amorphous InGaZnO4 (cooled at 270 K/ps), O atom (bonded to 3 Ga; 3.04 Å from the defect) at interstitial H (charge -1; as H on metal; nearest metals Zn at 1.6 Å, In at 2.1 Å, Ga at 2.3 Å, Ga at 2.9 Å and Ga at 3.0 Å) by HSE06 on r2SCAN geometries (remark: such values missed their lab check; a learned potential made the glass; usually not the lowest form at this charge) → quadrupole coupling C_Q of ¹⁷O 5.00 MHz